Calculated properties

## Ag2CdSnSe2S2 (C2)
r2SCAN+rVV10 results
formation enthalpy: -0.41 eV atom⁻¹

## AuErSrTe3 (Cmcm)
r2SCAN+rVV10 results
formation enthalpy: -1.36 eV atom⁻¹